* potassium beryllium aluminum oxide KBe2AlO4 in No. 164: DFT (r2SCAN) volume 9.0 Å³/atom
* Rb2MgGeTe4(001) surface in No. 15: r²SCAN+rVV10 ionization energy 4.54 eV
* gold scandium oxide AuScO2 in No. 166, temperature: 300: Boltzmann equation in r²SCAN mean lattice thermal conductivity at 300 K by the Boltzmann equation in r2SCAN 17.55 W/(m K), lattice thermal conductivity in its worst direction at 300 K by the Boltzmann equation in r2SCAN 15.41 W/(m K), ratio of the best direction's lattice thermal conductivity to the worst's at 300 K by the Boltzmann equation in r2SCAN 1.42, mean width of the phonons, as a share of their frequency, at 300 K by the Boltzmann equation in r2SCAN 1.70 %, share of the lattice thermal conductivity that is tunnelling between modes at 300 K by the Boltzmann equation in r2SCAN 1.00 %
* Be2BCON3 in No. 1: hybrid DFT (HSE06) calculated band gap 4.54 eV